Simulation summary

crystal  symmetry  case  method  remark  result
Bi4O4Cl3Br  Amm2  neutral Br interstitial, 24-atom cell, from the pure elements  PET-OMat-S (machine-learned potential)  -  E_f 1.61 eV
monoclinic HfO2  P21/c  (010) surface, 10.3 Å film  PET-OMat-S (machine-learned potential)  -  surface formation energy 2.45 J m⁻²
Ga₄SbAs₃  P4̄3m  -  DFT-LDA  -  volume 23.6 Å³/atom
Sn3S2Te2Se2  -  sheet  DFT (PBEsol)  -  enthalpy of formation -0.25 eV per atom
Al₃GaMg₂O₈  C2/m  Na_Mg, 1/4 substitution  PW91  -  total spin magnetic moment of the cell 1 Bohr magnetons; largest local spin magnetic moment μ_spin 0.211 Bohr magnetons
SnSi₃Ge₄  P4̄3m  V_Ge×, 32-site supercell, all Δμ = 0 relative to the elemental phases  BLYP  -  E_f 1.92 eV
TiSiO₄  F4̄3m  V_Ti×, 24-site supercell, all Δμ = 0 relative to the elemental phases  DFT (PBEsol)  -  E_f 17.33 eV
GaInAl₃P₃As₂  Pm  -  DFT-LDA  -  theoretical band-gap energy 0.96 eV
SrH₂  Fm3̄m  (111) facet, 10.2-Å-thick slab  HSE06@PBE  -  theoretical band-gap energy 2.60 eV
Ge₂SbGaTe₅  P3m1  Br_Te (next to 6 Ge), dopant: Br, 20%  rSCAN  doubtful: the average over energy may be far from the value at the Fermi level itself, and can even change the other way  mean density of states in a window of roughly ±0.4 eV centred on EF 0.218 states/eV per atom
ZrHfO₄  I4₁/a  (110) facet, 3.6-Å-thick slab  DFT (PBEsol)  -  E_vac − E_CBM 2.49 eV
macedonite (TiPbO₃)  -  Nb_Ti, +2% biaxial strain in the (001) plane, 1/8 doping  PBE+U  doubtful  total spin magnetic moment of the cell 0.111 Bohr magnetons; largest local spin magnetic moment μ_spin 0.017 Bohr magnetons
MgTe  P6₄22  (101̄0) facet, 14.2-Å-thick slab  MS2  -  ionization potential 5.91 eV
GeSb2S2Te2  R3m  -  HSE06 hybrid DFT  -  theoretical band-gap energy 0.90 eV
Cr₂AgRb₃O₈  P3̄m1  -  MACE-MPA-0 (machine-learned potential)  -  isotropic shear modulus μ (Hill approximation) 4.66 GPa; Hill-averaged Young's modulus 13.21 GPa; c11 34.38 GPa; c12 28.54 GPa; c13 13.54 GPa; c33 57.78 GPa
Ca₂Sb  I4/mmm  (100) facet, 7.1-Å-thick slab  DFT (PBEsol)  -  surface formation energy 0.70 J m⁻²